Simulation summary

CuAu2BiSe4 (space group I-42m) by HSE (remark: doubtful: the cell and its end members may not have kept one structure) => mixing energy relative to Cu$_3$BiSe$_4$ and Au$_3$BiSe$_4$ in the I$\bar{4}$2m structure 8.412 meV/atom
Cu$_2$AuBiSe$_4$ (space group I$\bar{4}$2m, #121) by r²SCAN (remark: doubtful: the cell and its end members may not have kept one structure) => mixing energy relative to Cu$_3$BiSe$_4$ and Au$_3$BiSe$_4$ in the I$\bar{4}$2m structure 6.781 meV/atom